{"compound": "Ru(0001) slab with an ordered (2×2) overlayer of O adatoms in threefold hcp positions (¼ monolayer)", "system": "surface Ru atom (bonded to H and 9 Ru; 1.2 Å below the adsorbate-free surface's top heavy atom; one of 3 alike) beside intact adsorbed GaEt3, areal coverage of 0.99 per square nanometer", "method": "r²SCAN on r²SCAN+rVV10 geometries", "remark": "at best metastable, as a reacted form is lower", "Bader charge of Ru (ground state) [e]": 0.02, "Bader charge of Ru (with the core hole, counting its charge) [e]": -0.26}